Calculated properties

DFT (r2SCAN) predicts that Mo2Co3Si (P63/mmc) has a formation energy of -0.18 eV per atom.

DFT (r2SCAN) predicts that BeCdRh$_{3}$ (Pm$\bar{3}$m, #221) has a formation energy of 0.06 eV per atom.

DFT-PBEsol predicts that Ni$_{9}$TiZr$_{2}$ (R$\bar{3}$m, #166) has a formation energy of -0.48 eV per atom.

DFT (r2SCAN) gives LiN$_{2}$V (P4$_{1}$2$_{1}$2, #92) a formation energy of -1.02 eV per atom.

r2SCANh gives Mg2SiSe4 (Pnma) a formation energy of -1.12 eV per atom.

r2SCAN+U+rVV10 gives TiBr2F (Immm) a formation energy of -2.22 eV per atom.

DFT (r2SCAN) predicts that RbLi2Ag2Br5 (C2) has a formation energy of -1.25 eV per atom.

DFT (r2SCAN) gives Ni$_{3}$O$_{12}$Sr$_{2}$Te$_{2}$ (C2, #5) a formation energy of -1.65 eV per atom.

DFT (r2SCAN) gives Cu$_{2}$HoInPd$_{2}$ (P$\bar{4}$m2, #115) a formation energy of -0.52 eV per atom.

DFT (r2SCAN) predicts that Lu$_{2}$O$_{5}$Re (I4/m, #87) has a formation energy of -3.00 eV per atom.

r2SCAN+rVV10 gives Al$_{2}$CrS$_{4}$ (P4$_{2}$/mcm, #132) a formation energy of -1.08 eV per atom.

DFT (r2SCAN) predicts that B$_{2}$CaFe$_{2}$ (I4/mmm, #139) has a formation energy of -0.16 eV per atom.